First-principles data

AlN in No. 186, ordered Bi-for-N substitution (1 per 8 N sites), WZ structure, P3m1 Al8N7Bi cell, charge state q = 0, (10-10)[-12-10] shear loading, other σ_ij = 0 by r2SCAN → interatomic distance of the most elongated Al-N neighbor pair at 14% applied shear strain 2.149 Å, interatomic distance of the most elongated Al-N neighbor pair at 15.5% applied shear strain 2.194 Å, interatomic distance of the most elongated Al-N neighbor pair at 17.5% applied shear strain 2.263 Å